Calculated properties

Crystal  System  Functional  Remark  net Bader charge on the Zn atom involved in the reaction at the transition state [e]  net Bader charge on the O atom involved in the reaction at the transition state [e]  net Bader charge on the F atom involved in the reaction at the transition state [e]  net Bader charge on the H atom involved in the reaction at the transition state [e]
fluorinated wurtzite ZnO(10-10), with 11.9 F per nm²  etch step HF(g) → F (on 3 Zn) + H (on 1 O), with the surface's O-Zn parted (HF splitting its H-F bond, starting over Zn and O), 1.34 nm² cell  r²SCAN+rVV10  the saddle covers only a later part of the step; the surface is metastable, as it has a lower form; charges from the smooth valence density  1.37  -1.28  -0.77  0.69